## Ag<sub>2</sub>InGaO<sub>4</sub> (P-3m1)
HSE results
theoretical least direct gap: 2.74 eV

## Mg<sub>2</sub>CdZnS<sub>4</sub> (I-42m)
Boltzmann equation in r2SCAN results
share of the lattice thermal conductivity that is tunnelling between modes at 300 K by the Boltzmann equation in r2SCAN: 1.32 %
ratio of the best direction's lattice thermal conductivity to the worst's at 300 K by the Boltzmann equation in r2SCAN: 1.35
lattice thermal conductivity in r2SCAN at 300 K in the worst direction: 8.10 W/(m K)
mean width of the phonons, as a share of their frequency, at 300 K by the Boltzmann equation in r2SCAN: 1.16 %
mean lattice thermal conductivity at 300 K by the Boltzmann equation in r2SCAN: 9.93 W/(m K)

## Sc<sub>2</sub>O (Fd-3m), spin-orbit: if heavy
r²SCAN results
resistivity at 300 K of a square wire 8 nm wide in r2SCAN, with any correction for spin-orbit coupling: 96.3 μΩ cm

## TaNbC<sub>2</sub> (R-3m)
GGA-PBEsol results
shear modulus: 226 GPa
Young's modulus: 552 GPa

## Rb<sub>4</sub>ZrTe<sub>4</sub> (P4<sub>2</sub>/nmc)
HSE results
theoretical least direct gap: 3.05 eV
theoretical band gap with spin-orbit coupling: 2.94 eV
density: 3.67 g/cm³
energy above competing phases: -31 meV/atom

## Sc<sub>5</sub>O (C2/c), gap: HSE06
an index that was given by hand results
remark: with an index that was given by hand
mask's difference in best focus between two pitches: 12.7 nm
thickness for an optical density of 3 at 193 nm: 60 nm
contrast of the mask's dense lines: 99.2 %
film's refractive index n at 193 nm: 3.30
film's extinction coefficient k at 193 nm: 1.66

## Ag7Zr6F31 (R-3)
PBE0, of the electrons alone, at long wavelengths results
birefringence: 0.007
refractive index: 1.639

## Y<sub>3</sub>SiN (P4/mbm)
GGA-PBEsol results
volume: 20.1 Å³/atom

## Mg<sub>2</sub>Si<sub>2</sub>As<sub>3</sub>P (C2)
HSE results
volume: 22.7 Å³/atom

## 1T'-TaTe2 (C2/m)
r2SCAN+D4, for the best-conducting or the mean polarisation results
remark: above a zero of ε1 at 1.55 eV that is too damped to count
energy of the lowest plasmon for the best-conducting or the mean polarisation: 18.63 eV

## wurtzite cadmium(II) telluride (P6<sub>3</sub>mc), temperature: 300
Boltzmann equation in the hybrid HSE06 results
mean lattice thermal conductivity at 300 K by the Boltzmann equation in HSE06: 5.66 W/(m K)
lattice thermal conductivity in its worst direction at 300 K by the Boltzmann equation in HSE06: 5.40 W/(m K)
ratio of the best direction's lattice thermal conductivity to the worst's at 300 K by the Boltzmann equation in HSE06: 1.15
mean width of the phonons, as a share of their frequency, at 300 K by the Boltzmann equation in HSE06: 2.21 %
share of the lattice thermal conductivity that is tunnelling between modes at 300 K by the Boltzmann equation in HSE06: 0.80 %
expt.: CdTe (F-43m): thermal conductivity 6.28 W/(m K) (lattice part)

## Na<sub>3</sub>TlO<sub>2</sub> (Pnma), temperature: 300, mass of: Tl, mass: 23.0
Boltzmann equation in r2SCAN, with Tl's mass set to 23 results
mean lattice thermal conductivity at 300 K by the Boltzmann equation in r2SCAN, with one element's mass changed: 4.47 W/(m K)
lattice thermal conductivity in its best direction at 300 K by the Boltzmann equation in r2SCAN, with one element's mass changed: 4.75 W/(m K)
lattice thermal conductivity in its worst direction at 300 K by the Boltzmann equation in r2SCAN, with one element's mass changed: 4.02 W/(m K)
ratio of the best direction's lattice thermal conductivity to the worst's at 300 K by the Boltzmann equation in r2SCAN, with one element's mass changed: 1.18
mean lattice thermal conductivity with one isotope of each element at 300 K by the Boltzmann equation in r2SCAN, with one element's mass changed: 4.48 W/(m K)
mean width of the phonons, as a share of their frequency, at 300 K by the Boltzmann equation in r2SCAN, with one element's mass changed: 2.05 %

## Sn<sub>2</sub>Te<sub>5</sub> (C2/m)
r²SCAN results
bulk modulus: 15 GPa

## Ca<sub>2</sub>Ga<sub>6</sub>O<sub>11</sub> (Pnnm)
PBE0 results
electronic permittivity: 3.25
lowest optical vibration at Γ: 36 cm⁻¹
highest vibration at Γ, with the longitudinal shift: 835 cm⁻¹

## Al<sub>5</sub>As<sub>3</sub>Se<sub>3</sub> (Pmm2)
r2SCANh results
electronic permittivity: 6.39
lowest optical vibration at Γ: 54 cm⁻¹
highest vibration at Γ, with the longitudinal shift: 435 cm⁻¹

## Sr<sub>4</sub>Nb<sub>2</sub>O<sub>9</sub> (P6<sub>3</sub>/m)
G₀W₀@r2SCAN (with r2SCAN's spin-orbit coupling added) results
theoretical least direct gap by G0W0 with spin-orbit coupling: 6.39 eV
theoretical excess of the least direct gap over the band gap by G0W0 with spin-orbit coupling: 0.09 eV

## PbAl2S4 (Cccm), (001) surface
r2SCAN+rVV10 results
surface energy: 0.36 J/m2

## NaTl (Fd-3m), (111) surface
r²SCAN results
surface energy: 0.31 J/m2

## Ca<sub>2</sub>Pd<sub>2</sub>In (C2/c)
r2SCAN, Reuss's bound at 300 K results
Reuss bulk modulus at 300 K by r2SCAN: 59.5 GPa

## Cu<sub>2</sub>Ta<sub>4</sub>O<sub>11</sub> (C2/c)
HSE06, of the electrons alone, at long wavelengths results
birefringence: 0.084
refractive index: 2.242

## AgBi<sub>2</sub>Se<sub>3</sub>Cl (C2/m), temperature: 900, bands: hse06, carriers: electrons, doping: 19
strained cells' levels (r2SCAN, without spin-orbit coupling) results
electrons' deformation potential: 1.8 eV

## Co5Si2B (I4/mcm)
r2SCAN+DMFT at 600 K with a fixed double counting, paramagnetic, from the conductivity under 0.5 eV results
plasma energy of the conductivity under 0.5 eV by DMFT: 4.17 eV

## ZnInGaTe4 (I-4), gap: own, wavelength: 589, thickness: 500
r2SCAN with independent particles and r2SCANh's gap, at long wavelengths results
long-wave refractive index by independent particles: 2.89
long-wave birefringence by independent particles: 0.043

## ZrV3O9 (Cc)
r2SCAN+U results
density: 2.92 g/cm³
energy above competing phases: 50 meV/atom